DFT results

- rhombohedral Na4Ce3PmS8 (R-3m): DFT (r2SCAN) magnetic moment at the cerium sites with the 4f moments of promethium omitted 0.99 μB
- orthorhombic MnTiSb2O8 (Cmmm): r2SCAN+U formation enthalpy -2.15 eV per atom
- hexagonal ThCo5 (P6/mmm): DFT (r2SCAN) distance between nearest cobalt atoms 2.46 Å, Th–Co nearest-neighbor distance 2.86 Å
- SrNi5 (P6/mmm): DFT (r2SCAN) average volume per atom 14.2 A^3/atom
- K5AlGe8 (R-3m): DFT (r2SCAN) average volume per atom 29.4 A^3/atom
- Zr2IrAl (P21/m): DFT (r2SCAN) mean Bader effective charge Q_B of Zr 1.45 e, mean Bader effective charge Q_B of Ir -3.02 e, mean Bader effective charge Q_B of Al 0.12 e
- FeNiP (P4/nmm): DFT (r2SCAN) small-sphere absorption in water over the 400–700 nm range 14 μm²/μm³, small-sphere absorption in water over the 700–1350 nm range 4.4 μm²/μm³
- cubic Ca4Al6PoO12 (I-43m): DFT (r2SCAN) average volume per atom 16.9 A^3/atom